At the MACE-MPA-0 (machine-learned potential) level, L12 TiZn3 (remark: without LO-TO splitting) shows a maximum zone-center phonon frequency (no LO-TO splitting) of 222 cm^-1.

According to LDA, tetragonal zirconium silicon telluride [P4/nmm] (+0.5% biaxial strain in the (100) plane) (remark: without LO-TO splitting) has a maximum zone-center phonon frequency (no LO-TO splitting) of 339 cm^-1.